Calculated properties

When the gas-phase reaction Bi(vinyl)3 → BiH(vinyl)2 + C2H2 is calculated with ωB97M-V//PBE0-D3(BJ) (remark: not checked against measurements; spin-contaminated; a lower saddle may have been missed), the Δ‡H at 298 K (one step) is 286.3 kJ mol⁻¹, the one-step activation free energy at 298 K and 1 bar is 280 kJ mol⁻¹, the one-step activation free energy at 500 K and 1 bar is 275 kJ mol⁻¹ and the one-step activation free energy at 700 K and 1 bar is 270 kJ mol⁻¹.
We ran r2SCAN+rVV10 on an adsorbed O monomer on graphene and found that its closest C separation at the diffusion saddle point (lowest-barrier hop) is 1.40 angstrom, its height above the topmost atom of the clean surface at the saddle point of the lowest-barrier hop is 1.82 angstrom, its q_Bader(TS), lowest-barrier hop is -0.90 e and its abs(μ_spin) on the adatom (Hirshfeld, easiest-hop saddle) is 0.00 μ_B.
We ran DFT-r2SCAN on fluorine on the oxygen site neighboring carbon on the aluminum site in alpha-aluminum oxide [No. 167] (charge +2) and found that its q_Bader(O) for one atom 2.5 Å from the defect center is -1.67 e, its average Bader charge of 2 Al atoms 2.9 Å from the defect center is 2.51 e, its q_Bader(Al) for one atom 3.3 Å from the defect center is 2.50 e, its average Bader charge of 2 O atoms 3.5 Å from the defect center is -1.67 e, its average Bader charge of 3 O atoms 3.6 Å from the defect center is -1.67 e and its q_Bader(O) for one atom 4.0 Å from the defect center is -1.67 e.
When titanium-doped HfO₂, monoclinic P21/c polymorph, 25% cation-site doping (stress-free, one quasi-random Hf24Ti8O64 cell) is calculated with DFT (LDA) (remark: not checked against measurements), the energy relative to the polar orthorhombic Pca2_1 phase is -70.9 meV per formula unit.
When platinum impurity atoms dissolved in nickel monosilicide [No. 62] (rich limits set by the pure elements or spontaneous vacancies, ignoring other compounds) is calculated with DFT-r2SCAN (remark: this method missed its lab check; may not be converged with the cell's size; this route is in doubt), the equilibrium activation energy for diffusion by the Si vacancy mechanism, relative to its most stable site (Ni-rich limit) is 2.31 eV and the activation energy for Si-vacancy-mediated diffusion at equilibrium under Si-rich conditions, referenced to the most stable site is 5.15 eV.
We ran rev-vdW-DF2 on MoS2 [P63/mmc] (2H polytype, in tension along [2-1-10], other stresses relaxed) (remark: the structure may change to another form before the highest stress) and found that its true tensile stress at 18.8% strain is 16.5 GPa, its true tensile stress at 19.1% strain is 16.4 GPa, its true tensile stress at 19.4% strain is 16.4 GPa, its true tensile stress at 19.7% strain is 16.6 GPa, its true tensile stress at 20% strain is 16.5 GPa and its true tensile stress at 20.8% strain is 16.4 GPa.
We ran RPBE//rev-vdW-DF2 on AlBrCl(ads) → AlBr(ads) + Cl(ads) on Al-terminated γ-TiAl(110) (remark: this method puts whole depositions too far uphill) and found that its surface reaction energy ΔE, each adsorbate in its own cell is 0.22 eV.
When the etch step F2(g) → F (on a further Si) + F (on the site's own Si and its neighbour Si), with the surface's Si-Si parted (the first reaction of F2 near the Si-H end group's bond of (*Si)2(*SiH)SiH) on Si(100)-(2×1), with one H on each dimer atom (1.18 nm² cell) is calculated with HSE06-D3(BJ)//r2SCAN+rVV10 (remark: not checked against measurements), the energy of reaction, separated reactants to product is -5.69 eV.
We ran r2SCAN+rVV10 on initially bare a-HfO₂ with 0.8 HCl adsorbed per nm² (1.20 nm² cell) (remark: one patch of a glass that a learned potential made) and found that its ⟨q_Bader⟩, added Cl, CN_Hf = 1 is -0.68 e and its average Cl–Hf distance for added Cl with 1 bonded Hf neighbours is 2.386 angstrom.
We ran DFT (LDA) on tetragonal (P42/nmc) HfO₂ doped with 6.25 at.% Ce (cation basis) (clamped to the polar phase's (111) plane at -1% biaxial strain, in its own lowest orientation, one quasi-random Hf30Ce2O64 cell) (remark: not checked against measurements; the tetragonal cell is distorted, and is tetragonal only on average) and found that its shortest cell edge in the pseudocubic setting is 5.111 angstrom, its intermediate pseudocubic lattice constant is 5.116 angstrom and its longest pseudocubic lattice parameter is 5.190 angstrom.
When S on O's site in bixbyite In2O3 [Ia-3] (charge +3, spin 1/2, about C1 symmetry, nucleus: S with 1 O at 1.59 Å and 3 In at 2.51 to 2.63 Å, part of the defect and with the most spin) is calculated with r2SCAN on HSE06 geometries (remark: this charge is never the stable one; the isotropic part lacks core polarization), the ³³S hfcc a_iso is 46.3 MHz and the ³³S axial hyperfine coupling constant b (where A∥ = a + 2b) is 45.3 MHz.
When one F atom replacing one O atom in amorphous Ga-Zn oxide (Ga:Zn atomic ratio 1:2) (at an O site originally bonded to Ga at 1.85 Å, Zn at 1.97 Å, Zn at 2.02 Å, Zn at 2.12 Å) is calculated with HISS (remark: a learned potential made the glass; not checked against measurements; one site in one model), the E_CBM - E(+1/−1) is 0.10 eV.
We ran rev-vdW-DF2 on the CHOH* fragmentation step giving CH* + OH* on a TiN(100) slab with an N/Ti mixed termination (remark: not checked against measurements) and found that its surface reaction energy ΔE, each adsorbate in its own cell is -0.61 eV.
We ran r2SCAN+rVV10 on titanium-doped ZrO₂, monoclinic P21/c polymorph, 6.25% cation-site doping (clamped to the polar phase's (111) plane at +3% biaxial strain, in its own lowest orientation, one quasi-random Zr30Ti2O64 cell) and found that its cell volume normalised by the number of cation sites is 34.06 Å³ and its (σ_xx + σ_yy)/2 with z along the plane normal, tensile positive is 0.9 GPa.
When the aqueous cleavage of the Si-Si bond of Si(OH)3-SiH3 (a cluster model of silicon) by HF2⁻ (2 further explicit waters, etchant at 1 mol/L, associative path) is calculated with B3LYP-D4/C-PCM (remark: this method missed its lab check), the free energy rise between the two structures that determine the ωB97M-V barrier (25 °C) is 72.2 kJ mol⁻¹.
When the reactant complex for MoOF₄(g) + Si(OH)₂(OSiH₃)₂(g) → MoO(OSi(OH)(OSiH₃)₂)F₃(g) + HF(g) (singlet; second reactant: a molecular model of a geminal silanol; surface modeled: silica) is calculated with r2SCAN-D4//ωB97X-D3(BJ) (remark: not checked against measurements), the enthalpy relative to the separated reactants at 298 K is -73.2 kJ mol⁻¹.